First-principles data

| crystal | system | method | remark | oxygen-17 isotropic hyperfine coupling (HFC) [MHz] | principal ¹⁷O HFCC (smallest in magnitude) [MHz] | intermediate-magnitude ¹⁷O A-tensor principal component [MHz] | ¹⁷O hyperfine principal value (largest in magnitude) [MHz] |
|---|---|---|---|---|---|---|---|
| amorphous InGaZnO4 quenched at 270 K/ps | O atom (neighbours Ga at 1.86 Å (which has 4 O), In at 2.14 Å (4 O), In at 2.14 Å (5 O); 2.61 Å from the defect) at an O vacancy (charge +1; the missing O was bonded to 2 In, 1 Ga and 1 Zn; nearest metals Ga at 1.9 Å, Zn at 2.0 Å, In at 2.2 Å, In at 2.3 Å and Ga at 3.7 Å) | DFT (r2SCAN) | not checked against measurements; a learned potential made the glass; it may ionize in a larger cell; this form is never the stable one in HSE06 | -124 | -119 | -120 | -132 |